Calculated properties

We ran PET-OMat-S (machine-learned potential) on α-lithium aluminum oxide (uniaxial [0001] strain of +1%, laterally clamped) (remark: doubtful: a control may not isolate what it is meant to, or may not be quite as described) and found that its strain-induced change in total energy is 0.614 meV atom⁻¹ and its applied uniaxial stress (σ > 0 for tension) is 2.420 GPa.

We ran SevenNet-0 (machine-learned potential) on IrPt3Ni4Si8 (Pm) (uniaxial [100] strain of +1.6%, laterally clamped) and found that its strain-induced change in total energy is 2.502 meV atom⁻¹ and its applied uniaxial stress (σ > 0 for tension) is 3.551 GPa.

We ran MACE-MPA-0 (machine-learned potential) on ordered Sc0.5In0.5N (C2/m) (biaxially strained by +4.5% in the (001) plane) and found that its strain-induced change in total energy is 42.42 meV atom⁻¹ and its average in-plane stress (tensile positive) is 11.15 GPa.

When Ta2VC3 (Immm) (biaxially strained by -1.2% in the (100) plane) is calculated with PET-MAD-S 1.6 (machine-learned potential), the strain-induced change in total energy is 4.952 meV atom⁻¹ and the average in-plane stress (tensile positive) is -6.485 GPa.

We ran PET-MAD-S 1.6 (machine-learned potential) on Pb2SbVO6 (Amm2) (biaxially strained by +0.75% in the (100) plane) and found that its strain-induced change in total energy is 0.414 meV atom⁻¹ and its average in-plane stress (tensile positive) is 0.505 GPa.

When wurtzite indium antimonide (P63mc) (uniaxial [1-100] strain of +2.4%, laterally clamped) is calculated with PET-OMat-S (machine-learned potential), the strain-induced change in total energy is 4.241 meV atom⁻¹ and the applied uniaxial stress (σ > 0 for tension) is 1.495 GPa.

We ran PBEsol on Ba2ZrTiO6 (Pmm2) (+0.8% uniaxial strain along [100]) and found that its strain-induced change in total energy is 0.645 meV atom⁻¹ and its applied uniaxial stress (σ > 0 for tension) is 2.036 GPa.

When GeBiSbTe4 (P2) (biaxially strained by +1.2% in the (001) plane) is calculated with SevenNet-l3i5 (machine-learned potential), the strain-induced change in total energy is 0.942 meV atom⁻¹ and the average in-plane stress (tensile positive) is 0.365 GPa.

We ran PBEsol on Sc5AlN6 (P2/m) (uniaxial strain ∥ [001]: -1%) and found that its strain-induced change in total energy is 1.411 meV atom⁻¹ and its applied uniaxial stress (σ > 0 for tension) is -4.069 GPa.

We ran r2SCAN on ordered ZnSe0.5Te0.5 (R3m) (uniaxial strain ∥ [0001]: +2%) and found that its strain-induced change in total energy is 2.755 meV atom⁻¹ and its applied uniaxial stress (σ > 0 for tension) is 1.829 GPa.

When anatase hafnia ([110]–[001] shear strain: +2.4%) is calculated with PBEsol, the strain-induced change in total energy is 0.672 meV atom⁻¹ and the τ is 0.645 GPa.

We ran PBE on InGaO3 (R3c) (biaxially strained by -1.5% in the (11-20) plane) and found that its strain-induced change in total energy is 4.609 meV atom⁻¹ and its average in-plane stress (tensile positive) is -4.103 GPa.

We ran PBEsol on Cd3Hg3S4Se2 (Cm) (uniaxial strain ∥ [100]: +0.8%) and found that its strain-induced change in total energy is 0.231 meV atom⁻¹ and its applied uniaxial stress (σ > 0 for tension) is 0.360 GPa.

We ran MACE-MPA-0 (machine-learned potential) on CoPt3Ge4 (Pm) ((010) biaxial strain, ε∥ = +1.6%, ε⊥ = 0) and found that its strain-induced change in total energy is 8.145 meV atom⁻¹ and its average in-plane stress (tensile positive) is 4.887 GPa.

We ran PBE on matlockite PbFCl (uniaxial [001] strain of -4.5%, laterally clamped) and found that its strain-induced change in total energy is 8.724 meV atom⁻¹ and its applied uniaxial stress (σ > 0 for tension) is -3.235 GPa.

When open-framework silicon (Si24) (biaxially strained by -1.5% in the (100) plane) is calculated with SevenNet-0 (machine-learned potential), the strain-induced change in total energy is 3.965 meV atom⁻¹ and the average in-plane stress (tensile positive) is -1.941 GPa.

We ran PET-OMAD-S (machine-learned potential) on Ir2PtNiSi4 (Pm) (-2.4% biaxial strain in the (100) plane) and found that its strain-induced change in total energy is 17.20 meV atom⁻¹ and its average in-plane stress (tensile positive) is -8.431 GPa.

We ran rev-vdW-DF2 on ordered W0.5Mo0.5Te2 (P-6m2) (biaxially strained by -1.6% in the (0001) plane) (remark: doubtful) and found that its strain-induced change in total energy is 6.650 meV atom⁻¹.

When ordered Si0.5Ge0.5 (P-3m1) ((0001) biaxial strain, ε∥ = +4.5%, ε⊥ = 0) is calculated with LAK, the strain-induced change in total energy is 54.55 meV atom⁻¹ and the average in-plane stress (tensile positive) is 7.917 GPa.

We ran GFN1-xTB (tight binding) on ordered W0.875Mo0.125 (P-4m2) (uniaxial strain ∥ [001]: +0.8%) and found that its strain-induced change in total energy is 1.855 meV atom⁻¹ and its applied uniaxial stress (σ > 0 for tension) is 3.946 GPa.

When ordered CsPbCl2.5Br0.5 (Cmmm) ([010]–[100] shear strain: +1.5%) is calculated with PET-OMat-S (machine-learned potential), the strain-induced change in total energy is 0.089 meV atom⁻¹ and the τ is 0.041 GPa.

When ordered Sn0.1Si0.4Ge0.5 (R3m) (biaxially strained by -0.75% in the (0001) plane) is calculated with MACE-MPA-0 (machine-learned potential), the strain-induced change in total energy is 1.116 meV atom⁻¹ and the average in-plane stress (tensile positive) is -1.041 GPa.

When Hf2ZrS3Se3 (P3m1) (biaxially strained by -1.5% in the (0001) plane) is calculated with rev-vdW-DF2, the strain-induced change in total energy is 4.474 meV atom⁻¹ and the average in-plane stress (tensile positive) is -1.998 GPa.

We ran MACE-MPA-0 (machine-learned potential) on B-type Sc2O3 (C2/m) (+4.5% uniaxial strain along [001]) and found that its strain-induced change in total energy is 17.57 meV atom⁻¹ and its applied uniaxial stress (σ > 0 for tension) is 9.995 GPa.

We ran SevenNet-l3i5 (machine-learned potential) on GeSi3O8 (C2) (-2% biaxial strain in the (001) plane) and found that its strain-induced change in total energy is 2.183 meV atom⁻¹ and its average in-plane stress (tensile positive) is -1.161 GPa.

We ran PBE on K2BaSi4 (Ima2) (uniaxial strain ∥ [010]: +1.6%) and found that its strain-induced change in total energy is 0.508 meV atom⁻¹ and its applied uniaxial stress (σ > 0 for tension) is 0.327 GPa.

When SnGeSi10 (Cm) ([001]–[010] shear strain: +0.75%) is calculated with PET-OMat-S (machine-learned potential), the strain-induced change in total energy is 0.203 meV atom⁻¹ and the τ is 0.409 GPa.

When Cd6HgTe7 (R3m) (uniaxial [0001] strain of +3%, laterally clamped) is calculated with Stillinger-Weber (force field), the strain-induced change in total energy is 6.732 meV atom⁻¹ and the applied uniaxial stress (σ > 0 for tension) is 2.093 GPa.

We ran PET-MAD-S 1.6+D3(BJ) (machine-learned potential) on hafnium tetrachloride (P2/c) (uniaxial strain ∥ [001]: -3%) and found that its strain-induced change in total energy is 3.063 meV atom⁻¹ and its applied uniaxial stress (σ > 0 for tension) is -1.175 GPa.

We ran PET-OMat-S (machine-learned potential) on CuPt-ordered InGaSb2 (R3m) (-0.75% biaxial strain in the (0001) plane) and found that its strain-induced change in total energy is 1.047 meV atom⁻¹ and its average in-plane stress (tensile positive) is -0.670 GPa.

We ran PBE on Ta2Nb4C3 (P-3m1) (-0.75% uniaxial strain along [1-100]) and found that its strain-induced change in total energy is 0.832 meV atom⁻¹ and its applied uniaxial stress (σ > 0 for tension) is -2.385 GPa.

We ran PET-OMAD-S (machine-learned potential) on Cd2ZnSeTe2 (P3m1) (+0.8% biaxial strain in the (10-10) plane) and found that its strain-induced change in total energy is 0.859 meV atom⁻¹ and its average in-plane stress (tensile positive) is 0.566 GPa.